Simulation summary

PBEsol+DMFT at 600 K, paramagnetic predicts that KNaMn2O4 (No. 59) (double counting: following, kelvin: 600) has a DMFT bandgap E_g in the PM phase of 2.1 eV, a largest dynamically screened local magnetic moment along a single axis in the paramagnetic phase (DMFT) of 3.9 μB and a largest instantaneous local magnetic moment along one axis from DMFT of 3.99 μB.

PBEsol+DMFT at 600 K with a fixed double counting, paramagnetic gives CaYRh4Ge4 (No. 123) a DMFT bandgap E_g in the PM phase of 0.0 eV, a DFT+DMFT mass enhancement factor of 1.1, a γ per formula unit (DMFT) of 10.3 mJ/(mol K²), a largest instantaneous local magnetic moment along one axis from DMFT of 1.17 μB and a largest dynamically screened local magnetic moment along a single axis in the paramagnetic phase (DMFT) of 0.0 μB.

PBEsol+DMFT at 600 K, paramagnetic gives Mn5Ge3N8 (No. 81) (double counting: following, kelvin: 600) a DMFT bandgap E_g in the PM phase of 0.0 eV, a largest dynamically screened local magnetic moment along a single axis in the paramagnetic phase (DMFT) of 4.6 μB and a largest instantaneous local magnetic moment along one axis from DMFT of 4.68 μB.

PBEsol+DMFT at 600 K, paramagnetic gives BaFeON (No. 144) (double counting: following, kelvin: 600) a DMFT bandgap E_g in the PM phase of 2.1 eV, a largest dynamically screened local magnetic moment along a single axis in the paramagnetic phase (DMFT) of 4.4 μB and a largest instantaneous local magnetic moment along one axis from DMFT of 4.49 μB.

PBEsol+DMFT at 600 K with a fixed double counting, paramagnetic predicts that Mn4Co3Al (No. 229) (double counting: fixed, kelvin: 600) has a DMFT bandgap E_g in the PM phase of 0.0 eV, a largest dynamically screened local magnetic moment along a single axis in the paramagnetic phase (DMFT) of 3.1 μB and a largest instantaneous local magnetic moment along one axis from DMFT of 3.37 μB.

PBEsol+DMFT at 600 K with U = 6.5 eV, paramagnetic gives SrVHO2 (No. 123) (u: 6.5, double counting: following, kelvin: 600) a DMFT bandgap E_g in the PM phase of 0.0 eV, a DFT+DMFT mass enhancement factor of 7.4, a γ per formula unit (DMFT) of 30.6 mJ/(mol K²), a largest dynamically screened local magnetic moment along a single axis in the paramagnetic phase (DMFT) of 1.9 μB and a largest instantaneous local magnetic moment along one axis from DMFT of 2.20 μB.

PBEsol+DMFT at 600 K with a fixed double counting, paramagnetic predicts that NiRh2Se4 (No. 12) has a DMFT bandgap E_g in the PM phase of 0.0 eV, a DFT+DMFT mass enhancement factor of 1.6, a γ per formula unit (DMFT) of 16.2 mJ/(mol K²), a largest instantaneous local magnetic moment along one axis from DMFT of 1.20 μB and a largest dynamically screened local magnetic moment along a single axis in the paramagnetic phase (DMFT) of 0.4 μB.

PBEsol+DMFT at 600 K with a fixed double counting, paramagnetic gives Mn2Be17 (No. 166) (double counting: fixed, kelvin: 600) a DMFT bandgap E_g in the PM phase of 0.0 eV, a DFT+DMFT mass enhancement factor of 2.9, a γ per formula unit (DMFT) of 87.0 mJ/(mol K²), a largest dynamically screened local magnetic moment along a single axis in the paramagnetic phase (DMFT) of 1.6 μB and a largest instantaneous local magnetic moment along one axis from DMFT of 2.40 μB.

PBEsol+DMFT at 600 K, paramagnetic gives Ba2Co2As2Cl (No. 139) (double counting: following, kelvin: 600) a DMFT bandgap E_g in the PM phase of 0.0 eV, a DFT+DMFT mass enhancement factor of 1.5, a γ per formula unit (DMFT) of 29.9 mJ/(mol K²), a largest dynamically screened local magnetic moment along a single axis in the paramagnetic phase (DMFT) of 0.4 μB and a largest instantaneous local magnetic moment along one axis from DMFT of 1.42 μB.

PBEsol+DMFT at 600 K with a fixed double counting, paramagnetic gives Lu10Mn12CuC18 (No. 217) (double counting: fixed, kelvin: 600) a DMFT bandgap E_g in the PM phase of 0.0 eV, a DFT+DMFT mass enhancement factor of 1.3, a γ per formula unit (DMFT) of 58.8 mJ/(mol K²), a largest dynamically screened local magnetic moment along a single axis in the paramagnetic phase (DMFT) of 0.3 μB and a largest instantaneous local magnetic moment along one axis from DMFT of 1.94 μB.

PBEsol+DMFT at 600 K, paramagnetic predicts that NiMn2O4 (Imma) (double counting: following, kelvin: 600) has a DMFT bandgap E_g in the PM phase of 2.5 eV, a largest dynamically screened local magnetic moment along a single axis in the paramagnetic phase (DMFT) of 4.8 μB and a largest instantaneous local magnetic moment along one axis from DMFT of 4.81 μB.

PBEsol+DMFT at 600 K with a fixed double counting, paramagnetic predicts that TiCoH (Pmma) (double counting: fixed, kelvin: 600) has a DMFT bandgap E_g in the PM phase of 0.0 eV, a DFT+DMFT mass enhancement factor of 1.5, a γ per formula unit (DMFT) of 10.8 mJ/(mol K²), a largest dynamically screened local magnetic moment along a single axis in the paramagnetic phase (DMFT) of 0.4 μB and a largest instantaneous local magnetic moment along one axis from DMFT of 1.63 μB.